{"compound": "tetragonal ZnSr2Ba2", "space_group": "I4/mmm, No. 139", "method": "PET-MAD-S 1.6 (machine-learned potential)", "elastic modulus C44 [GPa]": 10.37, "Poisson's ratio (Voigt–Reuss–Hill average)": 0.238, "aggregate compressional wave velocity VP [km s⁻¹]": 2.749, "S-wave velocity of the polycrystalline material [km s⁻¹]": 1.613, "Debye temperature (elastic) [K]": 146.3}